- m-hafnium oxide, Zr-for-Hf substitution adjacent to the Cu interstitial (Zr$_{\mathrm{Hf}}$–Cu$_{\mathrm{i}}$), charge +2, spin 1/2, about C1 symmetry, nucleus: O with 1 Cu at 1.90 Å and 3 Hf at 2.14 to 2.20 Å, 1.9 Å from the atom with the most spin, the higher in isotropic coupling's size of 2 such: HSE06 Fermi contact hyperfine coupling a$_{iso}$ of ¹⁷O -32.7 MHz, A$_{dip}$(¹⁷O) (A∥ = A$_{iso}$ + 2A_dip) -16.6 MHz, ¹⁷O quadrupolar coupling constant C$_{Q}$ -3.29 MHz, asymmetry parameter of the electric-field-gradient (EFG) tensor 0.47, Voronoi atomic spin population ρ 0.090 electrons, s-projected spin magnetization within the atom's PAW sphere 0.004 electrons
- α-Al2O3 [R-3c], La on Al's site next to a vacancy of O, charge -1, spin 1/2, about C1 symmetry, nucleus: O with 3 Al at 1.79 to 1.90 Å and 1 La at 2.45 Å, 2.45 Å from the atom with the most spin: PBEsol on HSE06 geometries Fermi contact hyperfine coupling a$_{iso}$ of ¹⁷O -30.4 MHz, A$_{dip}$(¹⁷O) (A∥ = A$_{iso}$ + 2A_dip) -5.04 MHz, ¹⁷O quadrupolar coupling constant C$_{Q}$ 2.64 MHz, Voronoi atomic spin population ρ 0.048 electrons
- monoclinic zirconia [P2$_{1}$/c], La-for-Zr substitution adjacent to an O vacancy (LaZr–VO), charge 0, spin 1/2, on the O site with 3 Zr at a mean 2.09 Å, about C1 symmetry, nucleus: O with 4 Zr at 2.15 to 2.33 Å, 2.15 Å from the atom with the most spin: HSE06 Fermi contact hyperfine coupling a$_{iso}$ of ¹⁷O -9.62 MHz, A$_{dip}$(¹⁷O) (A∥ = A$_{iso}$ + 2A_dip) -4.64 MHz, ¹⁷O quadrupolar coupling constant C$_{Q}$ 0.49 MHz, asymmetry parameter of the electric-field-gradient (EFG) tensor 0.62, Voronoi atomic spin population ρ 0.079 electrons, s-projected spin magnetization within the atom's PAW sphere 0.001 electrons
- rutile germanium dioxide [P4$_{2}$/mnm], vanadium-for-Ge substitution, charge -1, spin 1, about D2h symmetry, nucleus: O with 2 Ge at 1.84 to 1.85 Å and 1 V at 1.97 Å, 1.97 Å from the atom with the most spin, mean of 4 alike: DD-PBE0 on HSE06 geometries Fermi contact hyperfine coupling a$_{iso}$ of ¹⁷O 3.60 MHz, A$_{dip}$(¹⁷O) (A∥ = A$_{iso}$ + 2A_dip) -0.96 MHz, Voronoi atomic spin population ρ 0.026 electrons
- ordered Hf$_{0.5}$Zr$_{0.5}$O$_{2}$ [Pc], Ta-for-Hf substitution adjacent to an O vacancy (TaHf–VO), polar orthorhombic phase, Hf and Zr in alternate (001) planes, charge 0, spin 1/2, on the O site with 2 Hf and 2 Zr at a mean 2.19 Å, about C1 symmetry, nucleus: O with 2 Hf at 2.03 to 2.13 Å and 1 Zr at 2.16 Å, 3.5 Å from the atom with the most spin: r²SCAN on HSE06 geometries (remark: in a test radical the isotropic part was over 25% off the all-electron value) Fermi contact hyperfine coupling a$_{iso}$ of ¹⁷O -4.65 MHz, A$_{dip}$(¹⁷O) (A∥ = A$_{iso}$ + 2A_dip) -1.63 MHz
- monoclinic gallium oxide, Li-for-Ga substitution adjacent to a Si-for-Ga substitution (LiGa–SiGa), charge +1, spin 1, on the Ga site with 4 O at a mean 1.84 Å and the Ga site with 4 O at a mean 1.84 Å, about C1 symmetry, nucleus: O with 1 Li at 1.97 Å and 2 Ga at 2.00 to 2.03 Å, with the most spin: DD-PBE0 on HSE06 geometries Fermi contact hyperfine coupling a$_{iso}$ of ¹⁷O -25.3 MHz, A$_{dip}$(¹⁷O) (A∥ = A$_{iso}$ + 2A_dip) -67.7 MHz, ¹⁷O quadrupolar coupling constant C$_{Q}$ -14.9 MHz, Voronoi atomic spin population ρ 0.934 electrons